DFT results

Ni_Mo at the (112)[1-10] symmetric tilt grain boundary in C11b MoSi₂, one solute per 0.82 nm² of boundary area; RPBE (remark: not checked against measurements); segregation energy at the most stable site, relative to a substitutional site in bulk MoSi₂ (negative = favorable segregation) -0.56 eV